First-principles data

crystal, space group, functional, mean atomic volume [A^3/atom]
Os3Zr5, No. 193, r2SCAN, 19